DFT results

GGA-PBEsol predicts that interstitial Cu at the Σ7 (321)[-111] symmetric tilt grain boundary in diamond-cubic Si (charge state +1, one solute atom per 1.66 nm²) (remark: not checked against measurements; no finite-size charge correction) has an impurity segregation energy at the preferred site with respect to an interstitial position in bulk Si (negative = exothermic) of -0.36 eV.